When Sr3Pt2Ga4 (space group C2/m) is calculated with r²SCAN, the product of resistivity and electron mean free path along the least favourable axis is 47.4 ×10⁻¹⁶ Ω m².